We ran DD-RSH-CAM on a Cr atom occupying an Al lattice site in CuAu-ordered GaAlAs2 (P-4m2) (ordered phase of the alloy) and found that its d_NN(Cr–As) at q = +1 is 2.46 Å, its off-centre displacement of the Cr atom at charge +1 is 0.08 Å, its d_NN(Cr–As) at q = 0 is 2.48 Å, its off-centre displacement of the Cr atom at charge 0 is 0.10 Å, its d_NN(Cr–As) at q = -1 is 2.51 Å and its off-centre displacement of the Cr atom at charge -1 is 0.03 Å.
We ran r2SCAN on a H interstitial adjacent to a substitutional Sb atom in germanium (Ge) (at the measured lattice, charge 0, C3v symmetry, local vibrational mode: the highest of 2, mainly a stretch of Ge-H) (remark: the cell may be too small) and found that its harmonic vibrational frequency is 1729 cm⁻¹, its harmonic frequency calculated in the 64-atom host supercell with one k-point is 1732 cm⁻¹ and its harmonic frequency with the defect's H replaced by D is 1229 cm⁻¹.
We ran r²SCAN+rVV10 on the band of the rock of SiH3 bonded to Si (mixed with the motion of the slab's own bonds; 4 modes per cell) at the reacting site after the step Si2H6(g) → SiH3* + SiH3* (at the two atoms of one dimer (bare Si and bare Si)) on Si0.5Ge0.5(001)-2×1:H (termination intact outside the reaction site) (2.5 nm² supercell) (remark: the product may have lower forms) and found that its contrib. of named motion to band is 77 %.
When missing O atom with 2 H atoms added, near the boundary of amorphous Al2O3 on amorphous InGaZn4O7 (a-Al2O3 side of interface 1, d = 0.7 Å) is calculated with HISS (remark: one site in one model; a metastable level in HSE06; the passivant doesn't stay bonded at the defect; includes a wider rearrangement of the stack; the same calculation in HSE06 missed its lab check), the +3/+2 CTL referenced to the VBM of amorphous InGaZn4O7 is 1.50 eV.
When a hexagonal wurtzite Al0.67Sc0.33N(0001) slab between the N-terminated (111) surfaces of two VN electrodes shorted together (thickness: 8 cation planes, alloy ordering: zigzag chains of the minority cation, electrodes: B1 VN strained to the film, model: abrupt, single-domain, interface: the one P points to) is calculated with r²SCAN+rVV10 (remark: not checked against measurements; an electrode reconstructed), the number of contacts per unit area between film Al and electrode V atoms is 3.6 per nm², the minimum distance between Al in the film and V in the electrode is 3.10 Å, the average Al(film)–V(electrode) contact distance is 3.10 Å, the number of contacts per unit area between film Sc and electrode V atoms is 10.9 per nm², the minimum distance between Sc in the film and V in the electrode is 3.27 Å and the average Sc(film)–V(electrode) contact distance is 3.28 Å.
We ran rev-vdW-DF2 on the band of the antisymmetric Hf-Cl stretch of Cl bonded to Hf (mixed with the torsion of OH bonded to Si; one mode per cell) at the reacting site before the step O-HfCl3* + N2H4 → O-HfCl2(NHNH2)* + HCl (earlier: HfCl4 binds at O-H and loses Cl as HCl) on α-cristobalite SiO2(101) with 4.9 single silanols per nm² (1.6 nm² cell) (remark: such values missed their lab check in r2SCAN+rVV10; less sure, as it couples to atoms that were held) and found that its harmonic frequency is 348 cm⁻¹.
When the reaction cyclo[C(C)CHCHC(CC)CHCH]* + O* → cyclo[C(C)CCHC(CC)CHCH]* + OH* on Ru(0001) is calculated with optB88-vdW//rev-vdW-DF2 (remark: the same calculation in rev-vdW-DF2 missed its lab check; the barrier may be too low, as DFT didn't follow the whole path), the E_act vs. separately adsorbed reactants is 1.98 eV.
When a free pair of neutral fluorine and mercury atoms (lowest-energy state found, with respect to the isolated atoms) is calculated with scalar-relativistic LDA (remark: not checked against measurements), the two-body interaction energy at 0.6 Å separation is 605.9 eV, the two-body interaction energy at 0.7 Å separation is 349.9 eV, the two-body interaction energy at 0.8 Å separation is 209.7 eV, the two-body interaction energy at 0.9 Å separation is 128.2 eV, the two-body interaction energy at 1 Å separation is 78.89 eV and the two-body interaction energy at 1.1 Å separation is 48.01 eV.